Simulation summary

Compound & Space group & System & Functional & Workfunction [eV] \\
\hline
Ta2Ti3C4 & No. 12 & (010) surface & r²SCAN & 3.80 \\